{"formula": "[Co(NH3)3(OH)]⁺ cation in water", "case": "tetrahedral, quartet", "xc": "ωB97M-V/SMD//B3LYP-D4 with no outer waters", "E(HOMO) [eV]": -9.643, "energy of the lowest unoccupied molecular orbital (which may be diffuse) [eV]": 0.704, "solvation energy ΔE_solv in implicit solvent [kJ/mol]": -312.1, "μ about the COM [D]": 10.12}
{"formula": "[Pb(H2PO4)(H2O)4]⁺ cation in water", "case": "roughly square pyramidal, singlet, ligand bound by 1 phosphoryl O, protonated at phosphoryl O ×2; ligand, in any protonation state: phosphate", "xc": "ωB97M-V/SMD//B3LYP-D4 with no outer waters", "E(HOMO) [eV]": -10.685, "energy of the lowest unoccupied molecular orbital (which may be diffuse) [eV]": 0.587, "solvation energy ΔE_solv in implicit solvent [kJ/mol]": -370.7, "μ about the COM [D]": 7.83}
{"formula": "[Al(C6H5O2)(H2O)4]²⁺ dissolved in water", "case": "octahedral, singlet, ligand bound by 1 phenolic O and 1 phenolic OH, protonated at coordinated phenolic O; ligand, in any protonation state: catecholate", "xc": "ωB97M-V/SMD//B3LYP-D4 with no outer waters", "E(HOMO) [eV]": -8.395, "energy of the lowest unoccupied molecular orbital (which may be diffuse) [eV]": 0.317, "solvation energy ΔE_solv in implicit solvent [kJ/mol]": -944.6, "μ about the COM [D]": 20.14}
{"formula": "[Pd(OH)2(H2O)4]²⁺ dissolved in water", "case": "singlet state, octahedral geometry", "xc": "ωB97M-V/SMD//B3LYP-D4 with no outer waters", "E(HOMO) [eV]": -11.614, "energy of the lowest unoccupied molecular orbital (which may be diffuse) [eV]": -2.454, "solvation energy ΔE_solv in implicit solvent [kJ/mol]": -1015.0, "μ about the COM [D]": 8.01}
{"formula": "[Al(HO2)(OH)(H2O)4]⁺ cation in water", "case": "octahedral, singlet, ligand bound by 1 O, protonated at O; ligand, in any protonation state: peroxide", "xc": "ωB97M-V/SMD//B3LYP-D4 with no outer waters", "E(HOMO) [eV]": -9.914, "energy of the lowest unoccupied molecular orbital (which may be diffuse) [eV]": 0.427, "solvation energy ΔE_solv in implicit solvent [kJ/mol]": -404.7, "μ about the COM [D]": 12.77}
{"formula": "[Pb(NH3)(OH)(H2O)2]⁺ cation in water", "case": "distorted seesaw, singlet", "xc": "ωB97M-V/SMD//B3LYP-D4 with no outer waters", "E(HOMO) [eV]": -9.762, "energy of the lowest unoccupied molecular orbital (which may be diffuse) [eV]": 0.689, "solvation energy ΔE_solv in implicit solvent [kJ/mol]": -328.9, "μ about the COM [D]": 5.51}
{"formula": "[Ga(C2H3O2)2(H2O)4]⁺ cation in water", "case": "octahedral, singlet, ligand bound by 2 carboxyl O; ligand, in any protonation state: acetate", "xc": "ωB97M-V/SMD//B3LYP-D4 with no outer waters", "E(HOMO) [eV]": -10.703, "energy of the lowest unoccupied molecular orbital (which may be diffuse) [eV]": 0.412, "solvation energy ΔE_solv in implicit solvent [kJ/mol]": -330.7, "μ about the COM [D]": 12.55}
{"formula": "[Ni(NH2O)(H2O)5]⁺ cation in water", "case": "octahedral, triplet, ligand bound by 1 amine N; ligand, in any protonation state: hydroxylamine", "xc": "ωB97M-V/SMD//B3LYP-D4 with no outer waters", "E(HOMO) [eV]": -8.746, "energy of the lowest unoccupied molecular orbital (which may be diffuse) [eV]": 0.554, "solvation energy ΔE_solv in implicit solvent [kJ/mol]": -344.7, "μ about the COM [D]": 8.42}
{"formula": "[MoO2(O2)(H2O)2]⁰(aq)", "case": "roughly trigonal prismatic, singlet, ligand bound by 2 O; ligand, in any protonation state: peroxide", "xc": "ωB97M-V/SMD//B3LYP-D4 with no outer waters", "E(HOMO) [eV]": -9.849, "energy of the lowest unoccupied molecular orbital (which may be diffuse) [eV]": 0.186, "solvation energy ΔE_solv in implicit solvent [kJ/mol]": -141.4, "μ [D]": 4.83}
{"formula": "aqueous [Co(NH3)2(H2O)4]³⁺", "case": "octahedral, singlet", "xc": "ωB97M-V/SMD//B3LYP-D4 with no outer waters", "E(HOMO) [eV]": -12.877, "energy of the lowest unoccupied molecular orbital (which may be diffuse) [eV]": -1.021, "solvation energy ΔE_solv in implicit solvent [kJ/mol]": -1977.1, "μ about the COM [D]": 3.41}
{"formula": "triply charged cation [Fe(C2H5N4)(OH)(H2O)4]³⁺ in water", "case": "octahedral, sextet, ligand bound by 1 ring N, protonated at ring N ×2; ligand, in any protonation state: 3-amino-1,2,4-triazole", "xc": "ωB97M-V/SMD//B3LYP-D4 with no outer waters", "E(HOMO) [eV]": -10.065, "energy of the lowest unoccupied molecular orbital (which may be diffuse) [eV]": -1.802, "solvation energy ΔE_solv in implicit solvent [kJ/mol]": -1712.9, "μ about the COM [D]": 7.08}
{"formula": "[MoO2(H2PO4)2(H2O)2]⁰(aq)", "case": "distorted octahedral, singlet, ligand bound by 2 phosphoryl O, protonated at phosphoryl O ×4; ligand, in any protonation state: phosphate", "xc": "ωB97M-V/SMD//B3LYP-D4 with no outer waters", "E(HOMO) [eV]": -11.290, "energy of the lowest unoccupied molecular orbital (which may be diffuse) [eV]": -0.545, "solvation energy ΔE_solv in implicit solvent [kJ/mol]": -203.0, "μ [D]": 16.90}
{"formula": "[Sn(NH3)5]²⁺ dissolved in water", "case": "roughly square pyramidal, singlet", "xc": "ωB97M-V/SMD//B3LYP-D4 with no outer waters", "E(HOMO) [eV]": -8.542, "energy of the lowest unoccupied molecular orbital (which may be diffuse) [eV]": 0.662, "solvation energy ΔE_solv in implicit solvent [kJ/mol]": -803.2, "μ about the COM [D]": 7.39}
{"formula": "[Ga(CN)(H2O)5]²⁺ dissolved in water", "case": "octahedral, singlet, ligand bound by 1 C; ligand, in any protonation state: cyanide", "xc": "ωB97M-V/SMD//B3LYP-D4 with no outer waters", "E(HOMO) [eV]": -12.157, "energy of the lowest unoccupied molecular orbital (which may be diffuse) [eV]": 0.249, "solvation energy ΔE_solv in implicit solvent [kJ/mol]": -1089.4, "μ about the COM [D]": 18.68}
{"formula": "triply charged cation [Cr(NH2OH)(H2O)5]³⁺ in water", "case": "octahedral, quartet, ligand bound by 1 O on N, protonated at amine N; ligand, in any protonation state: hydroxylamine", "xc": "ωB97M-V/SMD//B3LYP-D4 with no outer waters", "E(HOMO) [eV]": -11.084, "energy of the lowest unoccupied molecular orbital (which may be diffuse) [eV]": -0.303, "solvation energy ΔE_solv in implicit solvent [kJ/mol]": -1908.6, "μ about the COM [D]": 8.21}
{"formula": "[Ag(NH2OH)(H2O)3]⁺ cation in water", "case": "roughly seesaw, singlet, ligand bound by 1 amine N, protonated at O on N; ligand, in any protonation state: hydroxylamine", "xc": "ωB97M-V/SMD//B3LYP-D4 with no outer waters", "E(HOMO) [eV]": -9.709, "energy of the lowest unoccupied molecular orbital (which may be diffuse) [eV]": 0.381, "solvation energy ΔE_solv in implicit solvent [kJ/mol]": -274.1, "μ about the COM [D]": 3.40}
{"formula": "aqueous [BiCl2(H2O)6]⁺", "case": "dodecahedral, singlet", "xc": "ωB97M-V/SMD//B3LYP-D4 with no outer waters", "E(HOMO) [eV]": -9.900, "energy of the lowest unoccupied molecular orbital (which may be diffuse) [eV]": 0.467, "solvation energy ΔE_solv in implicit solvent [kJ/mol]": -375.2, "μ about the COM [D]": 13.73}
{"formula": "[Co(C2H4O7P2)(H2O)4]2- (solvent: water)", "case": "octahedral, quartet, ligand bound by 2 phosphoryl O, protonated at alcohol O; ligand, in any protonation state: 1-hydroxyethane-1,1-diphosphonate", "xc": "ωB97M-V/SMD//B3LYP-D4 with no outer waters", "E(HOMO) [eV]": -8.735, "energy of the lowest unoccupied molecular orbital (which may be diffuse) [eV]": 0.691, "solvation energy ΔE_solv in implicit solvent [kJ/mol]": -1080.6, "μ about the COM [D]": 29.37}
{"formula": "[Sc(OH)2(H2O)4]⁺ cation in water", "case": "singlet state, octahedral geometry", "xc": "ωB97M-V/SMD//B3LYP-D4 with no outer waters", "remark": "a structure keeps a stray imaginary mode", "E(HOMO) [eV]": -10.821, "energy of the lowest unoccupied molecular orbital (which may be diffuse) [eV]": 0.412, "solvation energy ΔE_solv in implicit solvent [kJ/mol]": -425.8, "μ about the COM [D]": 16.41}
{"formula": "[Co(C4H4O6)(H2O)4]⁺ cation in water", "case": "octahedral, singlet, ligand bound by 1 alcohol O and 1 carboxyl O, protonated at alcohol O and carboxyl O; ligand, in any protonation state: L-tartrate", "xc": "ωB97M-V/SMD//B3LYP-D4 with no outer waters", "E(HOMO) [eV]": -10.006, "energy of the lowest unoccupied molecular orbital (which may be diffuse) [eV]": -0.347, "solvation energy ΔE_solv in implicit solvent [kJ/mol]": -413.6, "μ about the COM [D]": 16.89}
{"formula": "[Zn(C4H4O4)(H2O)5]⁰(aq)", "case": "octahedral, singlet, ligand bound by 1 carboxyl O; ligand, in any protonation state: succinate", "xc": "ωB97M-V/SMD//B3LYP-D4 with no outer waters", "E(HOMO) [eV]": -9.837, "energy of the lowest unoccupied molecular orbital (which may be diffuse) [eV]": 0.451, "solvation energy ΔE_solv in implicit solvent [kJ/mol]": -234.5, "μ [D]": 17.23}
{"formula": "aqueous [CeF5(H2O)2]⁻", "case": "pentagonal bipyramidal, singlet", "xc": "ωB97M-V/SMD//B3LYP-D4 with no outer waters", "E(HOMO) [eV]": -11.837, "energy of the lowest unoccupied molecular orbital (which may be diffuse) [eV]": -0.793, "solvation energy ΔE_solv in implicit solvent [kJ/mol]": -313.0, "μ about the COM [D]": 6.62}
{"formula": "aqueous [Fe(CH3N5)2(OH)2(H2O)2]⁺", "case": "distorted octahedral, sextet, ligand bound by 2 ring N, protonated at ring N ×2; ligand, in any protonation state: 5-aminotetrazolate", "xc": "ωB97M-V/SMD//B3LYP-D4 with no outer waters", "E(HOMO) [eV]": -9.485, "energy of the lowest unoccupied molecular orbital (which may be diffuse) [eV]": -0.742, "solvation energy ΔE_solv in implicit solvent [kJ/mol]": -323.5, "μ about the COM [D]": 15.97}
{"formula": "[Pb(NH2OH)(H2O)5]²⁺ dissolved in water", "case": "distorted pentagonal pyramidal, singlet, ligand bound by 1 O on N, protonated at amine N; ligand, in any protonation state: hydroxylamine", "xc": "ωB97M-V/SMD//B3LYP-D4 with no outer waters", "E(HOMO) [eV]": -10.360, "energy of the lowest unoccupied molecular orbital (which may be diffuse) [eV]": 0.523, "solvation energy ΔE_solv in implicit solvent [kJ/mol]": -855.1, "μ about the COM [D]": 4.83}